First-principles data

PET-OMat-S+D3(BJ) (machine-learned potential) predicts that trigonal Hf2Sn3S4Se6 (space group P3m1) (remark: without LO-TO splitting) has a highest phonon wavenumber at q = 0 (without LO–TO splitting) of 329 1/cm. r2SCAN gives tetragonal Al3PAs2 (space group I-4m2) (remark: without LO-TO splitting) a highest phonon wavenumber at q = 0 (without LO–TO splitting) of 435 1/cm. GFN1-xTB (tight binding) predicts that Ge3Sn8C (space group P3m1) (remark: doubtful: it relaxed to a cell whose proportions differ from the given one's by over 8%; without LO-TO splitting) has a highest phonon wavenumber at q = 0 (without LO–TO splitting) of 695 1/cm. r2SCAN predicts that trigonal Al4Pb (space group P-3m1) (remark: without LO-TO splitting) has a highest phonon wavenumber at q = 0 (without LO–TO splitting) of 327 1/cm.